Computed values

BeSiAsP in Pmm2, (102) facet by r²SCAN (remark: may be polar) -> γ_surf 1.30 J m-2